DFT results

At the rev-vdW-DF2//r²SCAN+rVV10 level, the reaction O-Si(SiCl3)Cl2* + tBuOH → O-Si(SiCl3)Cl(OtBu)* + HCl (co-reactant's ligand exchange; following O-H* + Si2Cl6 → O-Si(SiCl3)Cl2* + HCl; the grafted Si is bonded to one O of the surface; SiCl3 = trichlorosilyl) on α-cristobalite SiO2(101) with 4.9 single silanols per nm² (1.63 nm² cell) (remark: not checked against measurements) shows a reactant Ead (negative for exothermic adsorption) of -0.82 eV, an E_rxn (non-interacting reactants to non-interacting products) of -0.31 eV, a net energy change for adsorption plus surface reaction, starting from separated reactants and excluding product desorption of -0.78 eV and a ΔE_des (gaseous product) of 0.46 eV. At the PBE0-D3(BJ) on r²SCAN+rVV10 geometries level, the reaction La-O + H2 → La-H + H-O of one molecule with one La-O bond in La2O3 in non-crystalline form (at one 2.44 Å bond picked for a low transition state, with the attacked La bonded to 6 O, and the leaving O to 4 La at angles of 90°, 119° and 137° to the bond) (remark: not checked against measurements; a learned potential made the glass; the search is unsure in glasses with a metal) shows an energy of the pre-reaction complex relative to the gas-phase molecule and the bare glass of -0.06 eV. At the LAK on r²SCAN geometries level, an O atom (bonded to 1 In and 2 Ga; 3.31 Å from the defect) at an O vacancy with one H 2.7 Å away (charge -1; as H on metal; the missing O was bonded to 1 In, 1 Ga and 1 Zn; the metals nearest to the vacant site are In at 1.3 Å, Ga at 1.6 Å, Zn at 2.7 Å, In at 3.1 Å and Ga at 3.4 Å) in a-InGaZnO4 cooled at a rate of 270 × 10¹² K/s (remark: such values missed their lab check; a learned potential made the glass; metals trap two of the electrons, and in HSE06 such forms are almost never as stable as charge +1) shows a ¹⁷O QCC (C_Q) of 4.17 MHz. At the PBE0-D3(BJ)/SMD//B3LYP-D4 level, the Ge-Ge bond rupture of Ge(OH)-Ge under attack by HF2⁻ in aqueous solution, at a corner of a ten-atom cage of germanium with H caps, as on a (111) face (cluster model) (3 further explicit waters, etchant at 1 mol/L, associative path) (remark: this method missed its lab check; no saddle was found, so a constrained structure stands in for it) shows a Gibbs energy ΔG of the second TS (germanium–germanium bond cleavage and hydrogen transfer) relative to the separate reactants at 25 °C of 122.6 kJ/mol. At the r²SCAN+rVV10 level, a C atom (in CO; bonded to O, and to Al of the surface) of the adsorbed product of the step CCTBA → CO* + C11H10Co2O5* (CCTBA dissociates at its Co-C bond) on clean (0001)-oriented α-Al2O3 surface (coverage 0.73 per nm²) (remark: the product may have lower forms) shows a C–O bond length of 1.12 angstrom, a length of the C-Al bond to the substrate of 2.13 angstrom and a z − z(top heavy atom of the adsorbate-free surface) of 2.3 angstrom. According to HSE06 ΔSCF, an O atom (bonded to 2 Si at 1.62 to 1.64 Å with an angle of 149°; 2.0 Å from the defect's centre; at the Si/SiO2 interface at the channel's lower face) at a Si dangling bond (backed by two Si and one O) with added F (charge 0; 0.1 Å into the amorphous SiO2 from the Si/SiO2 interface at the channel's lower face) in a stack of HfO2/SiO2/Si(001) (remark: atoms' shifts narrowly missed their lab check; one small model of the interface) has an EB(O 1s) − mean EB(O 1s, interior of defect-free a-SiO2 on the upper channel face) of -1.03 eV. At the r²SCAN+rVV10//rev-vdW-DF2 level, the reaction Ni(CH2CHCH2)(Cp)* + H* → Ni(CH2CHCH2)* + CpH* on Si-terminated NiSi2(111) precovered with 5.2 H per nm² (1.15 nm² cell) (remark: the same calculation in rev-vdW-DF2 missed its lab check on clean surfaces' barriers; the barrier may be too high, as the path starts above the reactants' lowest state; the barrier may be too low, as DFT didn't follow the whole path; a lower path may have been missed; DFT didn't follow the whole path) shows an activation barrier from reactants adsorbed at infinite separation of 1.42 eV. At the r²SCAN on r²SCAN+rVV10 geometries level, a Mo atom (in F4Mo; bonded to 4 F, and to 2 O of the surface) of reacted MoF6 (split into F4MoO (with O from the slab, on O and Ti) and 2 × F (on Ti)) on clean rutile TiO2(110) (coverage 0.87 per nm²) (remark: other products may be lower; less sure, as electrons probably drifted into a level that the hole pulls down) shows a QTAIM charge of Mo in the presence of the core hole, including the hole's charge of 2.70 e and an adsorbate Bader electron gain in the core-hole state (overstates charge transfer) of 0.79. At the DD-PBE0 on HSE06 geometries level, the Te-vacancy pair (Te_P–V_Ga) in zinc-blende GaP (charge -1, spin 1/2, about Cs symmetry, nucleus: P with 4 Ga at 2.36 to 2.38 Å, 3.79 Å from the atom with the most spin) shows an integrated spin magnetization in the atom's Voronoi volume of 0.039 electrons. According to detailed balance with unit sticking on rev-vdW-DF2, the IrF3/Ir(100) adsorption system (remark: this method missed its lab check on binding energies) has a log10 k_des(200 °C) in s⁻¹ of -29.2, a log10 k_des(300 °C) in s⁻¹ of -21.0 and a log10 k_des(400 °C) in s⁻¹ of -15.2. According to PBEsol, titanium at the coherent interface between Ir(111) and Ru(0001) (one solute atom per 0.77 nm², matched at 1:1 surface cells, rotated by 0°, Ru strained by 0.5% and 0.5%) (remark: the same calculation in r2SCAN missed its lab check; an idealized interface, with no sites tried inside the Ru; the conductor would break within itself first) has a Rice-Wang embrittlement energy per solute atom, signed negative for embrittlers and positive for cohesion enhancers, solute ending up on the Ru fracture surface of 1.83 eV. According to r²SCAN, a Zn atom (bonded to 4 O; 2.88 Å from the defect) at interstitial H (charge -1; as a hydroxyl; nearest metals Zn at 2.5 Å, Zn at 2.5 Å, Zn at 2.6 Å, Zn at 2.6 Å and Zn at 2.9 Å) in amorphous Ga-Zn-O with Ga:Zn = 1:5 (remark: not checked against measurements; a learned potential made the glass; it may ionize in a larger cell; metals trap two of the electrons, and in HSE06 such forms are almost never as stable as charge +1; includes a lasting rearrangement of the glass; without the cell's charged background, about 0.2 eV higher per unit of positive charge; with the core hole its sign may differ) has a Zn 1s binding energy shift in the initial-state approximation, relative to the Zn mean in the pristine film of -0.19 eV and an initial-state chemical shift of the Zn 1s XPS binding energy from the same atom's defect-free value of 0.15 eV. According to rev-vdW-DF2, CH3 on CH3-precovered Mo(321) (precoverage 7.2 nm⁻²) (1.11 nm² cell) (remark: this method missed its lab check on clean surfaces; the search may have missed a lower arrangement of the layer) has an adsorption energy, with more negative values meaning stronger binding of -2.34 eV and a change in E_ads with respect to the pristine surface (positive = less strongly bound) of 0.48 eV. According to rev-vdW-DF2, a 3-atom W cluster on bare monoclinic ZrO2(-111) (unreacted with the surface) (remark: the same calculation in r2SCAN+rVV10 missed its lab check; rests on an intact structure that is metastable against reacting with the surface) has an energy change on going from the flat-lying to the heaped or upright form of 0.38 eV. According to r²SCAN, amorphous Ti42Si8N50 with one Ti atom replaced by Re (mean over sites) (remark: not checked against measurements; a learned potential made the glass) has a substitution energy with bulk Re and bulk Ti as reference states of 3.18 eV. According to ωB97M-V/C-PCM//B3LYP-D4, Si–Ge bond cleavage in Si(OH)3-GeH3 (a cluster model of SiGe) by HF2⁻ in aqueous solution (3 further explicit waters, etchant at 1 mol/L, associative path) (remark: this method missed its lab check) has a free energy of intermediate 2, with the bond cleaved and a new group on the centre, relative to the isolated reactants at 25 °C of 5.1 kJ/mol. At the B3LYP-D4/C-PCM level, Si(OH)3-OSi(CH3)3 (cluster model of a silylated oxide or low-k film) undergoing Si-O bond cleavage by F⁻ in water (3 further explicit waters, etchant at 1 mol/L, associative path) (remark: this method missed its lab check) shows a ΔG(lower → upper point) at T = 25 °C using the barrier-determining pair from ωB97M-V of 90.8 kJ/mol. At the r²SCAN level, interstitial C in C [Fd-3m] (net spin 0 μB at charge 0 and 1 μB at charge -1) (remark: the spin is unsure; may be a broken-symmetry spin state; such values missed their lab check) shows a Franck–Condon shift dFC in charge state 0, from the geometry of charge state -1 of 0.06 eV, an electron–phonon coupling strength (Huang–Rhys factor) in charge state 0, from the geometry of charge state -1 of 0.62, a ħω_eff, charge state q = 0, along the 0/-1 configuration coordinate of 94 meV, a Franck–Condon shift dFC in charge state -1, from the geometry of charge state 0 of 0.06 eV, an electron–phonon coupling strength (Huang–Rhys factor) in charge state -1, from the geometry of charge state 0 of 0.61 and a ħω_eff, charge state q = -1, along the 0/-1 configuration coordinate of 93 meV. According to RPBE on rescaled r²SCAN geometries, an interstitial oxygen atom paired with a substitutional sulfur atom on the ruthenium site in Ru [P63/mmc, No. 194] (96-site supercell, 3.34 Å apart, sharing no host neighbours, O beside 4 Ru) (remark: not checked against measurements; the interaction reaches far, so further shells and periodic images may matter) has a binding energy of the complex (positive if association is favoured) of 0.328 eV. At the r²SCAN+rVV10 on rev-vdW-DF2 geometries level, an ordered monolayer of the phosphonic acid C12H24F3O3P (R-PO(OH)2 → RPO3H* + H*, R = 12,12,12-trifluorododecyl, H* on a surface anion) on bare rutile SnO2(110) (remark: not checked against measurements; sensitive to the slab's thickness; a small difference, which magnifies errors; at one density or more, a proton has passed between the heads, so the equation gives their average form; at one density or more, protons moved, so the layer isn't quite the equation's product) shows a reaction energy per additional molecule as coverage goes from 2.33 to 3.11 nm⁻² (negative if favourable) of -3.1 eV. According to DD-PBE0 on HSE06 geometries, the Pt-Se pair (Pt_Si–Se_Si) in c-Si (charge 0, spin 1, about C3v symmetry, nucleus: Si with 1 Pt at 2.32 Å and 3 Si at 2.34 to 2.36 Å, 2.32 Å from the atom with the most spin, mean of 3 alike) (remark: the ground state is unsure; sensitive to the k-mesh) has an integrated spin magnetization in the atom's Voronoi volume of 0.194 electrons. According to PBE0-D3(BJ) on r²SCAN+rVV10 geometries, the reaction Si-C + H2 → Si-H + H-C of one molecule with one Si-C bond in hydrogenated amorphous silicon carbonitride (a-SiCN:H, 21 at.% H, Si46N32C26H28 cell) (at one 1.91 Å bond picked as typical, with the attacked Si bonded to 2 N and 2 C, and the leaving C to 1 H and 3 Si at angles of 97°, 112° and 127° to the bond) (remark: not checked against measurements; the glass is a bond-switching model; this glass's gap and easiest reactions may be those of defects) has an energy of the pre-reaction complex relative to the gas-phase molecule and the bare glass of -0.12 eV. According to LAK on r²SCAN geometries, a Ga atom (bonded to 4 O at 1.82 to 1.88 Å) in amorphous Ga-Zn-O with Ga:Zn = 2:1 (defect-free, quenched sample 4) (remark: such values missed their lab check; a learned potential made the glass; the sign means little, as η is near 1) has a nuclear quadrupole coupling constant C_Q of ⁷¹Ga of 13.3 MHz. At the DD-PBE0 on HSE06 geometries level, the P-Ti pair (P_Si–Ti_Si) in β-Si3N4 (charge 0, spin 1/2, about C1 symmetry, nucleus: Ti with 4 N at 1.91 to 1.98 Å, part of the defect and with the most spin) shows an integrated spin magnetization in the atom's Voronoi volume of 0.827 electrons.